Computed values

r2SCAN+rVV10 run on Ag(111) with adsorbed O3 and no other surface species or termination layer, associative (non-dissociative) adsorption at 0.87 nm⁻² finished: d_min(O_ads-Ag_surf) = 2.20 Å, largest Δr(O–O) upon adsorption = 0.133 Å